Calculated properties

| formula | space group | system | theory | result |
|---|---|---|---|---|
| Sr3ZnSb2O9 | P-3m1 | - | DFT-r2SCAN | compression modulus 151 GPa |
| Fe3Co4Ge | P4/mmm | double counting: fixed, bands: r2scan, kelvin: 600 | r2SCAN+DMFT at 600 K with a fixed double counting, paramagnetic | gap in the paramagnetic DMFT spectral function 0.0 eV; largest long-lived local moment of the paramagnet along a single axis from dynamical mean-field theory 2.50 μB; highest DMFT-calculated instantaneous local moment along the quantization axis 2.74 μB |
| Ag2MgGeO4 | Pc | - | DFT-HSE06 | theoretical energy gap 2.16 eV |
| Ti3NbIn2N2 | P3m1 | - | DFT-r2SCAN | G 87 GPa; Young modulus 220 GPa |